Computed values

CuLa2N3 (Immm), +2.4% isotropic strain within the (100) plane
functional: HSE06 hybrid DFT
volume: 15.3 Å³ per atom

MgPd2Y3 (P4/mmm)
functional: DFT (PBEsol)
volume: 22.5 Å³ per atom